Calculated properties

With DFT-HSE06, we obtain for Ta on Mo's site in free-standing monolayer 2H-MoTe2 (remark: such sites, shapes and spins missed their lab check) a net spin magnetic moment (q = +1) of 0.0 Bohr magnetons, a Ta–Te bond length to the nearest neighbor (q = +1) of 2.72 angstrom, a q_Bader(Ta), charge state +1 of 1.31 e, a net spin magnetic moment (q = 0) of 1 Bohr magnetons, a Ta–Te bond length to the nearest neighbor (q = 0) of 2.74 angstrom and a q_Bader(Ta), charge state 0 of 1.33 e.

With r2SCAN+rVV10, we obtain for the reaction C2H4(g) → C2H4* (addition to dangling bonds; one C atom bonds to each site) at neighbouring atoms of two dimers in one row (bare Ge and bare Ge) on clean Si(001) 2×1 (slab model with a 2.36 nm² lateral cell) (remark: a state with two lone dangling bonds may have a lower, spin-polarized form) a difference in zero-point energy between the product and the separated reactants (product minus reactants) of 0.10 eV.

With LAK on r2SCAN geometries, we obtain for an H atom (neighbours Zn at 1.63 Å (which has 3 O), In at 1.83 Å (4 O); nearest O at 2.63 and 2.63 Å) at interstitial H (charge -1; as H on metal; nearest metals Zn at 1.6 Å, In at 1.8 Å, In at 3.4 Å, In at 3.4 Å and Zn at 3.4 Å) in a-InGaZnO4 (cooling rate 3 K/ps) (remark: such values missed their lab check, which had only other elements; a learned potential made the glass; usually not the lowest form at this charge; includes a lasting rearrangement of the glass) a ²H quadrupolar coupling constant (C_Q) of 0.081 MHz and an electric field gradient asymmetry parameter of 0.30.

Calculations on Mg on Ti's site in tetragonal SrTiO3 (I4/mcm) (charge -1, spin 1/2, about C1 symmetry, nucleus: Mg with 6 O at 2.02 to 2.10 Å, part of the defect, 2.1 Å from the atom with the most spin) with DFT-HSE06 (remark: this charge is never the stable one; some of the distortion may be the host's own; the isotropic part lacks core polarization) yield a ²⁵Mg Fermi contact term a_iso of 0.69 MHz and an anisotropic ²⁵Mg hyperfine coupling constant b (A∥ = a + 2b) of -0.44 MHz.

With r2SCAN+rVV10, we obtain for a Si atom (in F3Si; bonded to 3 F, and to Si of the surface) of reacted SiF4 (split into F3Si (on Si) and F (on Si)) on clean NiSi(010) (Pnma setting, b the shortest axis) (surface coverage 0.89 nm⁻²) (remark: the thin slab distorts; the surface is metastable, as it has a lower form; other products may be lower) a shortest Si–F bond length of 1.58 angstrom, a length of the longest silicon–fluorine bond of 1.59 angstrom, an adsorbate–surface Si–Si bond length of 2.33 angstrom and a height along the surface normal, measured from the adsorbate-free slab's topmost heavy atom of 2.2 angstrom.

With DFT (LDA), we obtain for wurtzite AlN with 6.25% Mg and 2.08% W on the cation sublattice (fully relaxed, single Al44Mg3WN48 SQS, single domain) (remark: not checked against measurements) a stress-form piezoelectric constant (e33) of 1.85 C m⁻², a stress-form piezoelectric constant (e31) of -0.67 C m⁻², a stress-form piezoelectric constant (e15) of -0.34 C m⁻² and an e31,eff of a substrate-clamped thin film of -1.33 C m⁻².

With r2SCAN+rVV10, we obtain for one Cr atom on a perfect InSe monolayer without a substrate (remark: this method missed its lab check; the top is a crossing of two electronic states) a transition-state energy for penetration relative to the free atom of -0.69 eV and a transition-state energy for passing through the sheet, relative to bulk Cr of 3.05 eV.

Calculations on gaseous HfCl4(thf)⁺ (doublet, cation of: tetrachloro(tetrahydrofuran)hafnium) with ωB97X-D3(BJ) yield a ZPVE of 3.395 eV.